an O vacancy with added N near the interface of amorphous SiO2 on amorphous InGaZnO4, 2.2 Å into the amorphous InGaZnO4 from interface 1 | TASK (remark: one site in one model; a metastable level in HSE06; the passivant doesn't stay bonded at the defect; the defect moves or rebonds away from this site; a nearby site is lower; a lower state of another sort isn't counted; includes a wider rearrangement of the stack; an unsure charge correction; the same calculation in HSE06 missed its lab check) | ε(+5/+4) − E_VBM, a-InGaZnO4: 1.23 eV
zinc substituting for hafnium near the interface of amorphous HfO2 on amorphous InGaZnO4, 0.5 Å into the amorphous HfO2 from interface 2, at a site bonded to 8 O | HISS (remark: one site in one model; includes a wider rearrangement of the stack; involves a charge at which the stack's own anions bond to each other; not converged with the cell's size; the same calculation in HSE06 missed its lab check) | ε(+2/0) − E_VBM, a-InGaZnO4: 1.88 eV
near-interfacial V_O defect with one N atom added, a-Al2O3 on a-InGaZnO4, 1.6 Å into the amorphous InGaZnO4 from interface 2 | HISS (remark: one site in one model; includes a wider rearrangement of the stack; an unsure charge correction; the same calculation in HSE06 missed its lab check) | ε(+5/+4) − E_VBM, a-InGaZnO4: 2.18 eV